Crystal; Symmetry; System; Theory; Remark; Result
aluminium nitride (AlN); -; H-N pair (H(i)–N(i)), most stable geometry for each charge state; DD-r²SCAN; not checked against measurements; "minimum principal component of the elastic dipole tensor, charge state -2, Fermi level at the valence band maximum (positive for expansion) 4.7 eV; middle principal elastic dipole moment at charge -2, Fermi level at VBM (sign convention: positive expands the crystal) 25.9 eV; largest principal elastic dipole component, q = -2, Fermi level referenced to and set at the VBM (positive sign for lattice dilation) 26.0 eV"
zinc blende carborundum; -; B-N pair (B(C)–N(C)), most stable geometry for each charge state; HSE06 hybrid DFT; not checked against measurements; "P_min (q = 0), lowest principal value of the elastic dipole tensor Pij (P > 0 for expansion) 2.9 eV; middle principal value of the elastic dipole tensor Pij at q = 0 (positive = expands the crystal) 3.1 eV; elastic dipole tensor, max. principal value (q = 0, > 0 for expansion) 3.6 eV"
ordered Hf0.5Zr0.5O2; Pc; F-vacancy pair (F(O)–Va(O)), ordered alloy, lowest-energy configuration for each charge state; DD-r²SCAN; not checked against measurements; "minimum principal component of the elastic dipole tensor, charge state +1, Fermi level at the valence band maximum (positive for expansion) -5.6 eV; middle principal elastic dipole moment at charge +1, Fermi level at VBM (sign convention: positive expands the crystal) -3.2 eV; largest principal elastic dipole component, q = +1, Fermi level referenced to and set at the VBM (positive sign for lattice dilation) 2.6 eV"
monoclinic hafnium(IV) oxide; P21/c; Se-on-O substitution (Se(O)), most stable geometry for each charge state; r2SCAN meta-GGA; "the supercell may bias an open shell's anisotropy; not checked against measurements"; "minimum principal component of the elastic dipole tensor, charge state -1, Fermi level at the valence band maximum (positive for expansion) 3.7 eV; middle principal elastic dipole moment at charge -1, Fermi level at VBM (sign convention: positive expands the crystal) 14.2 eV; largest principal elastic dipole component, q = -1, Fermi level referenced to and set at the VBM (positive sign for lattice dilation) 27.9 eV"
monoclinic ZrO2; P21/c; Ir on Zr's site, in its lowest form at each charge; HSE06 hybrid DFT; "the supercell may bias an open shell's anisotropy; not checked against measurements"; "P_min (q = 0), lowest principal value of the elastic dipole tensor Pij (P > 0 for expansion) -9.9 eV; middle principal value of the elastic dipole tensor Pij at q = 0 (positive = expands the crystal) -1.9 eV; elastic dipole tensor, max. principal value (q = 0, > 0 for expansion) 1.8 eV"
beta-Ga2O3; C2/m; N on O's site next to interstitial Li, in its lowest form at each charge; r2SCAN meta-GGA; not checked against measurements; "P_min (q = 0), lowest principal value of the elastic dipole tensor Pij (P > 0 for expansion) 3.9 eV; middle principal value of the elastic dipole tensor Pij at q = 0 (positive = expands the crystal) 8.0 eV; elastic dipole tensor, max. principal value (q = 0, > 0 for expansion) 16.0 eV"
indium gallium zinc oxide (InGaZnO4); P2/m; Al-on-Zn substitution (Al(Zn)), ordered cation arrangement, most stable geometry at each charge q; DD-r²SCAN; not checked against measurements; "minimum principal component of the elastic dipole tensor, charge state +1, Fermi level at the valence band maximum (positive for expansion) -7.0 eV; middle principal elastic dipole moment at charge +1, Fermi level at VBM (sign convention: positive expands the crystal) -6.2 eV; largest principal elastic dipole component, q = +1, Fermi level referenced to and set at the VBM (positive sign for lattice dilation) 0.2 eV"
wurtzite GaN; P63mc; F on N's site next to F on N's site, in its lowest form at each charge; r2SCAN meta-GGA; "the pair may not be bound; not checked against measurements"; "minimum principal component of the elastic dipole tensor, charge state +4, Fermi level at the valence band maximum (positive for expansion) 10.8 eV; middle principal elastic dipole moment at charge +4, Fermi level at VBM (sign convention: positive expands the crystal) 24.6 eV; largest principal elastic dipole component, q = +4, Fermi level referenced to and set at the VBM (positive sign for lattice dilation) 26.2 eV"
beta-trisilicon tetranitride; P63/m; Al-on-Si substitution (Al(Si)), most stable geometry for each charge state; DD-r²SCAN; not checked against measurements; "minimum principal component of the elastic dipole tensor, charge state -1, Fermi level at the valence band maximum (positive for expansion) 5.7 eV; middle principal elastic dipole moment at charge -1, Fermi level at VBM (sign convention: positive expands the crystal) 8.3 eV; largest principal elastic dipole component, q = -1, Fermi level referenced to and set at the VBM (positive sign for lattice dilation) 9.6 eV"
elemental silicon (Si); -; substitutional Cd (Cd(Si)), most stable geometry for each charge state; HSE06 hybrid DFT; -; "minimum principal component of the elastic dipole tensor, charge state -1, Fermi level at the valence band maximum (positive for expansion) 1.2 eV; middle principal elastic dipole moment at charge -1, Fermi level at VBM (sign convention: positive expands the crystal) 8.7 eV; largest principal elastic dipole component, q = -1, Fermi level referenced to and set at the VBM (positive sign for lattice dilation) 8.7 eV"
rutile GeO2; P42/mnm; Co on Ge's site, in its lowest form at each charge; HSE06 hybrid DFT; not checked against measurements; "minimum principal component of the elastic dipole tensor, charge state -1, Fermi level at the valence band maximum (positive for expansion) -1.8 eV; middle principal elastic dipole moment at charge -1, Fermi level at VBM (sign convention: positive expands the crystal) 0.1 eV; largest principal elastic dipole component, q = -1, Fermi level referenced to and set at the VBM (positive sign for lattice dilation) 1.0 eV"
indium monophosphide (InP); -; N-vacancy pair (N(P)–Va(In)), most stable geometry for each charge state; DD-r²SCAN; -; "minimum principal component of the elastic dipole tensor, charge state -3, Fermi level at the valence band maximum (positive for expansion) -16.1 eV; middle principal elastic dipole moment at charge -3, Fermi level at VBM (sign convention: positive expands the crystal) -16.1 eV; largest principal elastic dipole component, q = -3, Fermi level referenced to and set at the VBM (positive sign for lattice dilation) -10.7 eV"
zinc blende Si0.5Ge0.5; F-43m; vacancy-vacancy pair (Va(Ge)–Va(Si)), ordered alloy, lowest-energy configuration for each charge state; HSEsol; "the spin is unsure; not checked against measurements"; "minimum principal component of the elastic dipole tensor, charge state -2, Fermi level at the valence band maximum (positive for expansion) -19.3 eV; middle principal elastic dipole moment at charge -2, Fermi level at VBM (sign convention: positive expands the crystal) -19.3 eV; largest principal elastic dipole component, q = -2, Fermi level referenced to and set at the VBM (positive sign for lattice dilation) -11.8 eV"
rutile tin(IV) oxide; P42/mnm; Si-vacancy pair (Si(Sn)–Va(Sn)), ground-state configuration along the migration path; DFT (PBEsol); "a rival form or path lies close; not checked against measurements"; "minimum principal component of the elastic dipole tensor, charge state -4, Fermi level at the valence band maximum (positive for expansion) -5.6 eV; middle principal elastic dipole moment at charge -4, Fermi level at VBM (sign convention: positive expands the crystal) -4.7 eV; largest principal elastic dipole component, q = -4, Fermi level referenced to and set at the VBM (positive sign for lattice dilation) -3.8 eV"
zinc monoxide (ZnO); -; N-H pair (N(O)–H(i)), most stable geometry for each charge state; HSEsol; not checked against measurements; "minimum principal component of the elastic dipole tensor, charge state +1, Fermi level at the valence band maximum (positive for expansion) 6.6 eV; middle principal elastic dipole moment at charge +1, Fermi level at VBM (sign convention: positive expands the crystal) 7.7 eV; largest principal elastic dipole component, q = +1, Fermi level referenced to and set at the VBM (positive sign for lattice dilation) 9.4 eV"
anatase titanium(IV) oxide; -; Sb-on-Ti substitution (Sb(Ti)), most stable geometry for each charge state; DD-r²SCAN; not checked against measurements; "minimum principal component of the elastic dipole tensor, charge state +1, Fermi level at the valence band maximum (positive for expansion) 6.2 eV; middle principal elastic dipole moment at charge +1, Fermi level at VBM (sign convention: positive expands the crystal) 6.2 eV; largest principal elastic dipole component, q = +1, Fermi level referenced to and set at the VBM (positive sign for lattice dilation) 7.1 eV"